First-principles data

Calculations on niobium replacing tin paired with zinc replacing tin in rutile tin(IV) oxide in P4_2/mnm (charge 0, spin 1/2, about Cs symmetry, nucleus: Sn with 6 O at 2.01 to 2.14 Å, 2.14 Å from the atom with the most spin) with r2SCAN on HSE06 geometries (remark: the isotropic part lacks core polarization) yield an isotropic ¹¹⁹Sn hyperfine coupling a of 150 MHz and an axial ¹¹⁹Sn hyperfine coupling b (A∥ = a + 2b) of 5.30 MHz.